Simulation summary

Within PET-OMat-S (machine-learned potential), Ni6Ga2Cd in C2/m is found to have an E_f of -0.09 eV/atom. Within PET-OMAD-S (machine-learned potential), Cd2LaRh in Cmcm (+3% uniaxial strain along [010], other dimensions held) (remark: doubtful: it relaxed to a cell whose proportions differ from the given one's by over 8%) is found to have an energy relative to the unstrained structure of 7.806 meV/atom and a tension-positive uniaxial stress of 3.575 GPa. Within HSE06 hybrid DFT, In2SnC in P63/mmc is found to have an E_f of 0.68 eV/atom. Within DFT (PBEsol), Ag2CdS4Sn in Ama2 is found to have an E_f of -0.34 eV/atom. In experiments on Ag2CdS4Sn (phase not stated), the formation enthalpy is -383.3 kJ/mol (298 K). Within DFT-LDA, ordered TaW0.5Mo0.5Se4 in P-6m2 (remark: doubtful: it includes the strain energy of another functional's geometry) is found to have an E_f of -0.73 eV/atom. YV4Cu3O12 in Im-3 was studied in DFT-LDA, where its density of electronic states g(E) within roughly 0.4 eV on either side of the Fermi level equals 0.407 states/eV per atom and its highest spin moment of any atom equals 0.001 Bohr magnetons. Within DFT (PBEsol), As4BeMgSi2 in I-4 (-2% biaxial strain in the (001) plane) (remark: doubtful) is found to have a m_e* of 0.32 m_e. AuF6GaNa2 in C2/m was studied in DFT (PBEsol), where its incompressibility equals 35 GPa. ordered Ge0.125Si0.875 in Cm (+0.8% biaxial strain in the (010) plane) was studied in GFN1-xTB (tight binding) (remark: doubtful), where its m_e* equals 0.33 m_e. GdMnSi in P4/nmm (-1% biaxial strain in the (100) plane) was studied in DFT (PBEsol), where its magnetic moment per atom equals 3.07 μB/atom. In the lab, unstrained GdMnSi (PbFCl type, P4/nmm) shows a saturation moment per atom of 1.7 μB (77 K, magnetisation). Within r2SCAN meta-GGA, As2BIn3Sb2 in P3m1 is found to have a calculated band gap E_g of 0.00 eV. Within DFT (PBEsol), CuNpOP in P4/nmm (+0.8% uniaxial strain along [001]) is found to have a calculated band gap E_g of 0.00 eV. Rb2AuCuTe2 in C2/m was studied in r2SCAN meta-GGA, where its atomic volume equals 39.3 Å^3/atom. ordered K0.5Na0.5TaO3 in Amm2 (+3% biaxial strain in the (001) plane) was studied in MACE-MPA-0 (machine-learned potential), where its atomic volume equals 13.4 Å^3/atom. Within DFT (PBEsol), NbNi5 in F-43m (at 6 GPa) is found to have an atomic volume of 11.2 Å^3/atom. Within HSE06 hybrid DFT, zinc antimonate in C2 (on the lattice of ZnV2O6) (remark: doubtful: the cells may differ in a second way, such as a distortion that only some of them made, so their differences needn't come from the stated change) is found to have an absorption edge at α = 10 μm⁻¹ of 3.183 eV, a R at 589 nm of 14.55 %, a refractive index at 589 nm of 2.234, an extinction coefficient at 589 nm of 0.000, a refractive index at 193 nm of 2.066 and an extinction coefficient at 193 nm of 0.778. Within r2SCAN meta-GGA, Sn3Hg3Se2Te4 in C2/m (C2/m order with 33% unlike pairs) is found to have a calculated band gap E_g of 0.00 eV. Within MS-PBEl, CoPbS2 in P4/nmm is found to have a magnetic moment per atom of 0.31 μB/atom. Ru2NiAl4 in R-3m was studied in DFT (PBEsol), where its density of electronic states g(E) within roughly 0.2 eV on either side of the Fermi level equals 0.455 states/eV per atom, its Voigt–Reuss–Hill shear modulus equals 60.35 GPa, its Young's modulus (Voigt–Reuss–Hill average) equals 161.3 GPa, its stiffness matrix element C11 equals 272.0 GPa, its stiffness matrix element C12 equals 121.4 GPa and its stiffness matrix element C13 equals 121.8 GPa. Al3Pt2Rh in P4/mmm was studied in WC, where its density of electronic states g(E) within roughly 0.2 eV on either side of the Fermi level equals 0.404 states/eV per atom. Within DFT-LDA, MnTe4Ti in P-3m1 (+3% biaxial strain in the (0001) plane) is found to have a magnetic moment per atom of 0.42 μB/atom. Within MS-PBEl, ordered GaTeCl0.5Br0.5 in Cm (on the lattice of Al2Te2ClBr) is found to have a calculated band gap E_g of 1.43 eV. ordered InGaBiAs0.5Sb0.5 in C2 was studied in r2SCAN meta-GGA, where its Bi-site bond length averaged over the 4 nearest neighbours equals 2.828 Å. C5H6N2O5 in P-1 was studied in rVV10 (remark: doubtful), where its m_e* equals 6.21 m_e.